Computed values

| Compound | System | Method | Remark | Result |
|---|---|---|---|---|
| clean (-111) surface of monoclinic HfO₂ | one impact of a neutral 15 eV Ar atom, incident along the normal, aimed at a point 0.1 Å from the highest atom, which is O, on a line that passes 0.10 Å from O at the top and 1.82 Å from Hf 0.9 Å below the top, slab at 0 K, depths below the host's highest atom, negative above it | r2SCAN molecular dynamics | one trajectory, not a mean | projectile KE after 1.3 fs 15.01 eV; projectile KE after 8.9 fs 14.85 eV; projectile KE after 16.7 fs 13.25 eV; projectile KE after 25.8 fs 5.69 eV; projectile KE after 28.1 fs 3.84 eV; projectile KE after 66.8 fs 0.80 eV |
| clean (111) surface of platinum | one impact of a neutral 6.8 eV Xe atom, incident at 30° from the normal, on a line that passes 0.68 Å from Pt at the top and 1.95 Å from Pt at the top, slab at 0 K, depths below the host's highest atom, negative above it | r2SCAN molecular dynamics | one trajectory, not a mean | projectile KE after 132.2 fs 1.81 eV; projectile KE after 168.2 fs 2.20 eV; projectile KE after 204.2 fs 2.30 eV; projectile KE after 240.2 fs 2.28 eV; projectile KE after 276.2 fs 2.24 eV; projectile KE after 312.2 fs 2.21 eV |
| Si(100)-(2×1):Br with one Br per dimer Si atom | one impact of a neutral 15 eV Ar atom, incident along the normal, aimed at a point 0.1 Å from the highest atom, which is Br, on a line that passes 0.10 Å from Br 2.1 Å above the top and 0.70 Å from Si at the top, slab at 0 K, depths below the host's highest atom, negative above it | r2SCAN molecular dynamics | one trajectory, not a mean | projectile KE after 66 fs 2.95 eV |
| initially bare Cu(111), after adding 9.1 Cl per nm² | one impact of a neutral 50 eV Ar atom, incident along the normal, aimed at a point 0.1 Å from the middle of the widest gap between the top atoms, on a line that passes 0.09 Å from Cu 0.5 Å below the top and 1.39 Å from Cu 2.5 Å below the top, slab at 0 K, depths below the host's highest atom, negative above it | r2SCAN molecular dynamics | the pseudopotentials make the closest collision's repulsion too high; one trajectory, not a mean | projectile KE after 0.8 fs 50.06 eV; projectile KE after 5 fs 50.02 eV; projectile KE after 9.2 fs 49.81 eV; projectile KE after 13.4 fs 48.78 eV; projectile KE after 17.8 fs 35.40 eV; projectile KE after 20.9 fs 5.26 eV |
| C(0001) (graphite) | one impact of a neutral 5 eV Ar atom, incident at 60° from the normal, on a line that passes 1.80 Å from C at the top and 0.95 Å from C at the top, slab at 0 K, depths below the host's highest atom, negative above it | r2SCAN molecular dynamics | the total energy wasn't well conserved; one trajectory, not a mean | projectile KE after 1.3 fs 5.03 eV; projectile KE after 15.6 fs 5.00 eV; projectile KE after 28.6 fs 4.84 eV; projectile KE after 41.6 fs 4.42 eV; projectile KE after 54.6 fs 3.93 eV; projectile KE after 57.2 fs 3.86 eV |
| rearranged form of amorphous SiO2 with F | one impact of a neutral 15 eV Ar atom, incident along the normal, on a line that passes 0.56 Å from F 1.4 Å below the top and 0.92 Å from Si 2.3 Å below the top, slab at 0 K, depths below the host's highest atom, negative above it | r2SCAN molecular dynamics | the total energy wasn't well conserved; one trajectory, not a mean; a learned potential made the glass | projectile KE after 72.4 fs 1.23 eV; projectile KE after 98.1 fs 1.22 eV; projectile KE after 218.1 fs 0.46 eV; projectile KE after 344.1 fs 0.43 eV; projectile KE after 470.1 fs 0.38 eV; projectile KE after 596.1 fs 0.40 eV |
| clean (100) surface of tungsten | one impact of a neutral 8 eV He atom, incident along the normal, on a line that passes 1.86 Å from W at the top and 1.99 Å from W at the top, slab at 0 K, depths below the host's highest atom, negative above it | r2SCAN molecular dynamics | one trajectory, not a mean | projectile KE after 22.8 fs 1.37 eV; projectile KE after 26.6 fs 1.93 eV; projectile KE after 40.8 fs 3.51 eV; projectile KE after 49.3 fs 6.19 eV; projectile KE after 53 fs 6.58 eV; projectile KE after 60.2 fs 6.80 eV |
| monolayer of MoS2 | one impact of a neutral 15 eV Ar atom, incident along the normal, aimed at a point 0.1 Å from the highest Mo atom, on a line that passes 1.77 Å from S at the top and 1.80 Å from S at the top, slab at 0 K, depths below the host's highest atom, negative above it | r2SCAN molecular dynamics | one trajectory, not a mean | projectile KE after 1.3 fs 15.02 eV; projectile KE after 8.9 fs 14.86 eV; projectile KE after 16.7 fs 13.73 eV; projectile KE after 25.1 fs 9.40 eV; projectile KE after 31.5 fs 4.66 eV; projectile KE after 43.4 fs 0.19 eV |
| rearranged form of amorphous Si3N4 with NH2 and NH | one impact of a neutral 35 eV Ar atom, incident along the normal, aimed at a point 0.1 Å from the middle of the widest gap between the top atoms, on a line that passes 1.87 Å from H 2.1 Å below the top and 0.54 Å from N 3.1 Å below the top, slab at 0 K, depths below the host's highest atom, negative above it | r2SCAN molecular dynamics | the total energy wasn't well conserved; one trajectory, not a mean; a learned potential made the glass | projectile KE after 1 fs 35.04 eV; projectile KE after 6 fs 35.00 eV; projectile KE after 11 fs 34.32 eV; projectile KE after 16.1 fs 30.11 eV; projectile KE after 22 fs 17.44 eV; projectile KE after 31.1 fs 7.41 eV |